At the r²SCAN+rVV10 level, ZrHI₃ (Ima2, No. 46) shows a ⟨q_Bader⟩(Zr) of 2.00 e, a ⟨q_Bader⟩(H) of -0.53 e and a ⟨q_Bader⟩(I) of -0.49 e.
At the r²SCAN+rVV10 level, La₃Ba₅Te₈ (R3̄m, No. 166) shows a ⟨q_Bader⟩(Ba) of 1.32 e, a ⟨q_Bader⟩(La) of 1.63 e and a ⟨q_Bader⟩(Te) of -1.43 e.
At the r²SCAN level, MnIr3Ga2 (Cmmm) shows a ⟨q_Bader⟩(Mn) of 0.99 e, a ⟨q_Bader⟩(Ir) of -0.91 e and a ⟨q_Bader⟩(Ga) of 0.87 e.
At the r²SCAN+U level, CoBa₂O₄ (Pnma, No. 62) shows a ⟨q_Bader⟩(Ba) of 1.60 e, a ⟨q_Bader⟩(Co) of 1.65 e and a ⟨q_Bader⟩(O) of -1.21 e.
At the r²SCAN level, Zr3Ir (Cmcm) shows a ⟨q_Bader⟩(Zr) of 0.83 e and a ⟨q_Bader⟩(Ir) of -2.49 e.
At the r²SCAN level, Ag₄Y₃La (P4/mmm, No. 123) shows a ⟨q_Bader⟩(La) of 1.24 e, a ⟨q_Bader⟩(Y) of 1.60 e and a ⟨q_Bader⟩(Ag) of -1.51 e.
At the r²SCAN level, CoRbH₄ (C2/m, No. 12) shows a ⟨q_Bader⟩(Rb) of 0.82 e, a ⟨q_Bader⟩(Co) of 0.51 e and a ⟨q_Bader⟩(H) of -0.33 e.
According to r²SCAN, LiCaBO3 (Pbca) has a ⟨q_Bader⟩(Li) of 0.90 e, a ⟨q_Bader⟩(Ca) of 1.62 e, a ⟨q_Bader⟩(B) of 2.39 e and a ⟨q_Bader⟩(O) of -1.64 e.
At the r²SCAN level, Zn₂Pd₃Zr (P3̄m1, No. 164) shows a ⟨q_Bader⟩(Zr) of 1.76 e, a ⟨q_Bader⟩(Pd) of -0.80 e and a ⟨q_Bader⟩(Zn) of 0.31 e.
According to r²SCAN, InMgSr₆ (I4/mmm, No. 139) has a ⟨q_Bader⟩(Sr) of 0.64 e, a ⟨q_Bader⟩(Mg) of -1.51 e and a ⟨q_Bader⟩(In) of -2.30 e.
At the r²SCAN+U+rVV10 level, HgMn3I8 (R-3m) shows a ⟨q_Bader⟩(Hg) of 0.53 e, a ⟨q_Bader⟩(Mn) of 1.22 e and a ⟨q_Bader⟩(I) of -0.52 e.
At the r²SCAN level, Na4In3GaO8 (R-3m) shows a ⟨q_Bader⟩(Na) of 0.87 e, a ⟨q_Bader⟩(In) of 1.88 e, a ⟨q_Bader⟩(Ga) of 1.92 e and a ⟨q_Bader⟩(O) of -1.38 e.
At the r²SCAN level, Ga₅Au₃Y₂ (P4̄m2, No. 115) shows a ⟨q_Bader⟩(Y) of 1.78 e, a ⟨q_Bader⟩(Au) of -1.39 e and a ⟨q_Bader⟩(Ga) of 0.12 e.
At the r²SCAN level, Mo₂WSc (Imm2, No. 44) shows a ⟨q_Bader⟩(Sc) of 1.37 e, a ⟨q_Bader⟩(W) of -0.56 e and a ⟨q_Bader⟩(Mo) of -0.40 e.
According to r²SCAN+U, Fe₄Co₄Sr₈O₂₃ (Imm2, No. 44) has a ⟨q_Bader⟩(Sr) of 1.63 e, a ⟨q_Bader⟩(Co) of 1.66 e, a ⟨q_Bader⟩(Fe) of 1.95 e and a ⟨q_Bader⟩(O) of -1.19 e.
According to r²SCAN, Tb4Ni10Ga21 (C2/m) has a ⟨q_Bader⟩(Tb) of 1.48 e, a ⟨q_Bader⟩(Ni) of -0.63 e and a ⟨q_Bader⟩(Ga) of 0.02 e.
At the r²SCAN level, Pu₂CrNa₃Se₆ (C2/m, No. 12) shows a ⟨q_Bader⟩(Na) of 0.86 e, a ⟨q_Bader⟩(Cr) of 1.30 e, a ⟨q_Bader⟩(Pu) of 1.73 e and a ⟨q_Bader⟩(Se) of -1.22 e.
According to r²SCAN, SrPd6Si6 (Ibam) has a ⟨q_Bader⟩(Sr) of 1.42 e, a ⟨q_Bader⟩(Pd) of -0.67 e and a ⟨q_Bader⟩(Si) of 0.43 e.
At the r²SCAN level, Pd₉TiTe₂ (P4/mmm, No. 123) shows a ⟨q_Bader⟩(Ti) of 1.62 e, a ⟨q_Bader⟩(Pd) of -0.23 e and a ⟨q_Bader⟩(Te) of 0.24 e.
According to r²SCAN+rVV10, K₃AsBr₆ (P2₁/c, No. 14) has a ⟨q_Bader⟩(K) of 0.85 e, a ⟨q_Bader⟩(As) of 1.10 e and a ⟨q_Bader⟩(Br) of -0.61 e.
At the r²SCAN level, Y2Cu4AuGa3 (P-4m2) shows a ⟨q_Bader⟩(Y) of 1.77 e, a ⟨q_Bader⟩(Cu) of -0.47 e, a ⟨q_Bader⟩(Au) of -0.99 e and a ⟨q_Bader⟩(Ga) of -0.22 e.
At the r²SCAN level, Sn₆V₆Tm (P6/mmm, No. 191) shows a ⟨q_Bader⟩(Tm) of 1.47 e, a ⟨q_Bader⟩(V) of 0.52 e and a ⟨q_Bader⟩(Sn) of -0.77 e.
According to r²SCAN, Nb₄TaSe₂S₂ (C2/m, No. 12) has a ⟨q_Bader⟩(Ta) of 0.50 e, a ⟨q_Bader⟩(Nb) of 1.01 e, a ⟨q_Bader⟩(Se) of -1.02 e and a ⟨q_Bader⟩(S) of -1.25 e.
According to r²SCAN+rVV10, AgVICl6 (P1) has a ⟨q_Bader⟩(Ag) of 0.59 e, a ⟨q_Bader⟩(V) of 1.85 e, a ⟨q_Bader⟩(I) of 0.44 e and a ⟨q_Bader⟩(Cl) of -0.48 e.
At the r²SCAN level, Zr₄Hf₃ (P6₃/m, No. 176) shows a ⟨q_Bader⟩(Hf) of -0.29 e and a ⟨q_Bader⟩(Zr) of 0.22 e.
According to r²SCAN, La3Mo2N6 (I4/mmm) has a ⟨q_Bader⟩(La) of 1.86 e, a ⟨q_Bader⟩(Mo) of 1.88 e and a ⟨q_Bader⟩(N) of -1.56 e.
At the r²SCAN level, AlMnW (I4mm, No. 107) shows a ⟨q_Bader⟩(W) of -0.95 e, a ⟨q_Bader⟩(Mn) of -0.59 e and a ⟨q_Bader⟩(Al) of 1.54 e.
At the r²SCAN level, PaCaRa₂O₆ (C2/m, No. 12) shows a ⟨q_Bader⟩(Ra) of 1.62 e, a ⟨q_Bader⟩(Ca) of 1.57 e, a ⟨q_Bader⟩(Pa) of 2.87 e and a ⟨q_Bader⟩(O) of -1.28 e.
According to r²SCAN+rVV10, C₂₈H₂₆N₄O₈ (P1̄, No. 2) has a ⟨q_Bader⟩(C) of 0.39 e, a ⟨q_Bader⟩(H) of 0.17 e, a ⟨q_Bader⟩(O) of -1.25 e and a ⟨q_Bader⟩(N) of -1.34 e.
According to r²SCAN, Sc₂SiO₇C (P1̄, No. 2) has a ⟨q_Bader⟩(Sc) of 2.18 e, a ⟨q_Bader⟩(Si) of 3.32 e, a ⟨q_Bader⟩(C) of 2.41 e and a ⟨q_Bader⟩(O) of -1.44 e.
According to r²SCAN, cadmium orthotellurate (P2₁/c, No. 14) has a ⟨q_Bader⟩(Cd) of 1.36 e, a ⟨q_Bader⟩(Te) of 3.40 e and a ⟨q_Bader⟩(O) of -1.25 e.
At the r²SCAN level, IrSrAs₂ (Cmcm, No. 63) shows a ⟨q_Bader⟩(Sr) of 1.43 e, a ⟨q_Bader⟩(Ir) of -0.68 e and a ⟨q_Bader⟩(As) of -0.37 e.